Te2O5 [P21]; r²SCAN; rms displacement at 298 K (Te, a) 0.068 Å; rms displacement at 298 K (Te, b) 0.072 Å; rms displacement at 298 K (Te, c) 0.073 Å; rms displacement at 298 K (O, a) 0.088 Å; rms displacement at 298 K (O, b) 0.097 Å; rms displacement at 298 K (O, c) 0.092 Å
GdMoN3 [C2/c]; r²SCAN; rms displacement at 298 K (Gd, a) 0.097 Å; rms displacement at 298 K (Gd, b) 0.077 Å; rms displacement at 298 K (Gd, c) 0.080 Å; rms displacement at 298 K (Mo, a) 0.066 Å; rms displacement at 298 K (Mo, b) 0.072 Å; rms displacement at 298 K (Mo, c) 0.066 Å
PO2F [P212121]; r2SCAN+rVV10; rms displacement at 298 K (P, a) 0.086 Å; rms displacement at 298 K (P, b) 0.113 Å; rms displacement at 298 K (P, c) 0.106 Å; rms displacement at 298 K (O, a) 0.118 Å; rms displacement at 298 K (O, b) 0.170 Å; rms displacement at 298 K (O, c) 0.131 Å
Co3FeO8 [Cc]; r2SCAN+U; rms displacement at 298 K (Co, a) 0.054 Å; rms displacement at 298 K (Co, b) 0.054 Å; rms displacement at 298 K (Co, c) 0.065 Å; rms displacement at 298 K (Fe, a) 0.065 Å; rms displacement at 298 K (Fe, b) 0.065 Å; rms displacement at 298 K (Fe, c) 0.062 Å
ZnGa2Te3S [P1]; r2SCAN+rVV10; rms displacement at 298 K (Te, a) 0.104 Å; rms displacement at 298 K (Te, b) 0.105 Å; rms displacement at 298 K (Te, c) 0.105 Å; rms displacement at 298 K (S, a) 0.110 Å; rms displacement at 298 K (S, b) 0.108 Å; rms displacement at 298 K (S, c) 0.101 Å
Ag2AlBSe4 [I-4]; r²SCAN; rms displacement at 298 K (Se, c) 0.122 Å; rms displacement at 298 K (Se, perpendicular to c) 0.105 Å
CoFeS2 [Aem2]; r2SCAN+rVV10; rms displacement at 298 K (S, a) 0.100 Å; rms displacement at 298 K (S, b) 0.098 Å; rms displacement at 298 K (S, c) 0.113 Å
PbCo2(HPO3)3 [Cm]; r2SCAN+U; rms displacement at 298 K (Pb, a) 0.129 Å; rms displacement at 298 K (Pb, b) 0.136 Å; rms displacement at 298 K (Pb, c) 0.103 Å; rms displacement at 298 K (Co, a) 0.087 Å; rms displacement at 298 K (Co, b) 0.082 Å; rms displacement at 298 K (Co, c) 0.091 Å
Mg2CdSe3 [Cc]; r2SCAN+rVV10; rms displacement at 298 K (Mg, a) 0.127 Å; rms displacement at 298 K (Mg, b) 0.126 Å; rms displacement at 298 K (Mg, c) 0.127 Å; rms displacement at 298 K (Cd, a) 0.137 Å; rms displacement at 298 K (Cd, b) 0.137 Å; rms displacement at 298 K (Cd, c) 0.139 Å
Ba2V3O9 [P21]; r2SCAN+U; rms displacement at 298 K (Ba, a) 0.098 Å; rms displacement at 298 K (Ba, b) 0.116 Å; rms displacement at 298 K (Ba, c) 0.095 Å; rms displacement at 298 K (V, a) 0.090 Å; rms displacement at 298 K (V, b) 0.078 Å; rms displacement at 298 K (V, c) 0.081 Å
LiFeP2O7 [P21]; r2SCAN+U; rms displacement at 298 K (P, a) 0.068 Å; rms displacement at 298 K (P, b) 0.071 Å; rms displacement at 298 K (P, c) 0.069 Å; rms displacement at 298 K (O, a) 0.094 Å; rms displacement at 298 K (O, b) 0.090 Å; rms displacement at 298 K (O, c) 0.097 Å
BaAg2SiSe3S [P1]; r2SCAN+rVV10; rms displacement at 298 K (S, a) 0.098 Å; rms displacement at 298 K (S, b) 0.126 Å; rms displacement at 298 K (S, c) 0.116 Å